First-principles data

Task: estimate the rev-vdW-DF2 result for CO adsorbed on a (0001) ruthenium surface already carrying 5.9 CO per square nanometer (supercell area of 1.02 nm²).
Answer: smallest bond length between C of the adsorbate and Ru of the surface 1.89 Å and carbon–oxygen bond length in the adsorbate 1.16 Å